HSE06 gives a Ru-for-Cd substitution (RuCd) in wurtzite cadmium monosulfide (P6_3mc) a d_NN(Ru–S) at q = +2 of 2.24 Å, an off-center distance of the Ru dopant, charge state +2 of 0.02 Å, a d_NN(Ru–S) at q = 0 of 2.45 Å and an off-center distance of the Ru dopant, charge state 0 of 0.02 Å.